When triclinic Mo₂OsTe₄ [No. 2] (temperature: 600, bands: hse06, carriers: electrons, doping: 19) is calculated with phonons at Γ and the response to a field (r2SCAN+rVV10), the relative permittivity ε_r (static, AMSET input) is 18.6 and the effective phonon energy for polar optical scattering is 21 meV.
When stannite ZnAg₂SiSe₄ [No. 121] (temperature: 600, bands: hse06, carriers: holes, doping: 19) is calculated with phonons at Γ and the response to a field (r2SCAN), the relative permittivity ε_r (static, AMSET input) is 10.0 and the effective phonon energy for polar optical scattering is 25 meV.